* vacant O site near the boundary between non-crystalline Al2O3 and non-crystalline InGa3Zn2O8, d = 2.4 Å from interface 1 into a-InGa3Zn2O8, first shell 2 Ga / 2 Zn: r²SCAN (remark: one site in one model; shallow levels aren't counted; includes a wider rearrangement of the stack; a lower structure may be missing) stable charge state q for any EF in the a-InGa3Zn2O8 gap 2 e
* near-interfacial H_i defect in an a-HfO2/a-InGa3Zn2O8 stack, on the a-InGa3Zn2O8 side, 6.3 Å from interface 1, bonds: 1 O at charge +1, 1 Ga and 1 Zn at charge -1: HISS (remark: one site in one model; shallow levels aren't counted; includes a wider rearrangement of the stack) stable charge state q for any EF in the a-InGa3Zn2O8 gap 1 e